DFT results

We ran r2SCAN meta-GGA on Si3Ge:B (P-4m2, 12.5% of Ge sites, [B] = 1.5×10²¹ cm⁻³) (chemically ordered alloy, periodic neutral impurities, r2SCAN lattice of the undoped host, spin-orbit coupling neglected) (remark: not checked against measurements) and found that its EV(doped) − EV(undoped) with the host cores aligned is 0.116 eV, its VBM spectral weight is 98 %, its proportion of the VBM wavefunction residing on B is 3.8 %, its ΔE_CBM (doped minus undoped, host cores aligned) is 0.124 eV, its spectral weight PKm(k) of the conduction band edge state is 83 % and its B contribution to the conduction band minimum is 1.0 %. When c-Si (Fd-3m) containing 1.5×10²¹ B atoms per cm³ on lattice sites (3.12 at.%) (periodic charge-neutral doping, pristine r2SCAN lattice constants, SOC not included) is calculated with LAK on r2SCAN geometries (remark: not checked against measurements), the EV(doped) − EV(undoped) with the host cores aligned is 0.156 eV, the VBM spectral weight is 99 %, the proportion of the VBM wavefunction residing on B is 4.3 %, the ΔE_CBM (doped minus undoped, host cores aligned) is 0.141 eV, the spectral weight PKm(k) of the conduction band edge state is 99 % and the B contribution to the conduction band minimum is 1.2 %. We ran LAK on r2SCAN geometries on β-Ga2O3 (C2/m) containing Al_Ga defects at 9.5×10²⁰ cm⁻³ (2.5% of all Ga sites) (periodically repeated neutral dopants, site with 6 O neighbors and point symmetry m, r2SCAN lattice constants of the pristine host, no SOC) (remark: not checked against measurements; another form is close in energy, and other methods may prefer it) and found that its EV(doped) − EV(undoped) with the host cores aligned is 0.012 eV, its VBM spectral weight is 99 %, its proportion of the VBM wavefunction residing on Al is 0.0 %, its ΔE_CBM (doped minus undoped, host cores aligned) is 0.024 eV, its spectral weight PKm(k) of the conduction band edge state is 100 % and its Al contribution to the conduction band minimum is 0.6 %. We ran HSE06 on r2SCAN+rVV10 geometries on S-site-doped 2H-WS2 (P63/mmc) with an atomic ratio As/(S + As) of 2.08% (7.7×10²⁰ cm⁻³) (bulk layered host at its undoped r2SCAN+rVV10 lattice constants, regularly spaced neutral dopants, without spin-orbit effects) (remark: not checked against measurements) and found that its EV(doped) − EV(undoped) with the host cores aligned is 0.122 eV, its VBM spectral weight is 97 %, its proportion of the VBM wavefunction residing on As is 2.2 %, its ΔE_CBM (doped minus undoped, host cores aligned) is 0.026 eV, its spectral weight PKm(k) of the conduction band edge state is 99 % and its As contribution to the conduction band minimum is 0.2 %. When P63mc ZnO containing 2.6×10²¹ cm⁻³ of Hf_Zn substitutional defects (6.25% of Zn sites) (periodic charge-neutral doping, pristine r2SCAN lattice constants, SOC not included) is calculated with r2SCAN meta-GGA (remark: not checked against measurements), the EV(doped) − EV(undoped) with the host cores aligned is 0.042 eV, the VBM spectral weight is 67 %, the proportion of the VBM wavefunction residing on Hf is 0.1 %, the ΔE_CBM (doped minus undoped, host cores aligned) is -0.163 eV, the spectral weight PKm(k) of the conduction band edge state is 97 % and the Hf contribution to the conduction band minimum is 3.2 %. When molybdenum-doped In2O3 (Ia-3) with [Mo_In] = 1.9×10²¹ cm⁻³ (6.25% of that sublattice) (neutral dopants periodically arranged on sites of symmetry -3 with 6-fold oxygen coordination, undoped lattice constants from r2SCAN, SOC omitted) is calculated with HSE06 on r2SCAN geometries (remark: not checked against measurements; another form is close in energy, and other methods may prefer it), the EV(doped) − EV(undoped) with the host cores aligned is -0.046 eV, the VBM spectral weight is 85 %, the proportion of the VBM wavefunction residing on Mo is 0.5 % and the valence band edge spin splitting (minority minus majority) is 0.036 eV. We ran HSE06 on r2SCAN geometries on Si3Ge:N (P-4m2, 4.17% of Si sites, [N] = 1.5×10²¹ cm⁻³) (ordered alloy, periodic array of neutral dopants, site beside 4 Si, at the undoped r2SCAN lattice, site symmetry m, no spin-orbit coupling) (remark: not checked against measurements; another form is close in energy, and other methods may prefer it) and found that its EV(doped) − EV(undoped) with the host cores aligned is -0.057 eV, its VBM spectral weight is 81 %, its proportion of the VBM wavefunction residing on N is 3.1 %, its valence band edge spin splitting (minority minus majority) is -0.052 eV, its ΔE_CBM (doped minus undoped, host cores aligned) is 0.016 eV and its spectral weight PKm(k) of the conduction band edge state is 93 %. We ran r2SCAN meta-GGA on β-Ga2O3 (C2/m) with W on 2.5% of the Ga sites (9.5×10²⁰ cm⁻³) (periodic array of neutral dopants, site beside 6 O, at the undoped r2SCAN lattice, no spin-orbit coupling) (remark: not checked against measurements; dopant states pin the Fermi level, so the carrier count is an estimate) and found that its EV(doped) − EV(undoped) with the host cores aligned is -0.027 eV, its VBM spectral weight is 99 %, its proportion of the VBM wavefunction residing on W is 0.1 %, its valence band edge spin splitting (minority minus majority) is 0.011 eV, its ΔE_CBM (doped minus undoped, host cores aligned) is 0.082 eV and its spectral weight PKm(k) of the conduction band edge state is 67 %.